First-principles data

Compound  Symmetry  Theory  Remark  E_f [eV/atom]
tetragonal Y2Ge2O7  -  vdW-DF-cx  doubtful: it includes the strain energy of another functional's geometry  -2.7
rhodium germanide (Rh5Ge)  C2/m, #12  PET-MAD-S 1.6 (machine-learned potential)  -  -0.1
Ta2PtSiGe  I4/m  PET-OMat-S (machine-learned potential)  -  -0.3
BaYLiSe3  P21/m  LAK  doubtful: it includes the strain energy of another functional's geometry  -2.0